Calculated properties

## BaO$_5$Sr$_4$ in C2/m, #12, (101) face, outermost layer BaO5Sr4, subsurface BaO5Sr4, from the bulk band edges
r2SCAN meta-GGA results
electron affinity: 0.47 eV

## GeSi$_3$ in P$\bar{4}$m2, #115, (100) face, outermost layer half a layer of Si, subsurface GeSi, from the bulk band edges
r2SCAN meta-GGA results
electron affinity: 4.69 eV

## Al$_4$As$_4$CdSe in R3m, #160, Cd-site Li
r2SCAN with HSE06 band edges results
remark: further charges may be stable
unpaired electrons (charge 0): 1
unpaired electrons (charge -1): 0.00

## alpha-Al2O3 in R-3c, F on O's site next to interstitial O
r2SCAN meta-GGA results
remark: the host may rearrange around F_O–O_i(+2)
binding energy (positive if they attract) (F_O(+1) + O_i(+1) → F_O–O_i(+2)): 0.07 eV